Calculated properties

| Formula | Space group | System | Method | Result |
|---|---|---|---|---|
| MnLiKCl6 | P312, no. 149 | - | DFT-r2SCAN | ΔEf -1.61 eV/atom |
| Pd4Zr3P4 | Immm, no. 71 | S at the P position (SP) (8-fold site), site fraction 1/12 | DFT-HSE06 | DOS near EF (about ±0.4 eV) 0.291 states/eV per atom |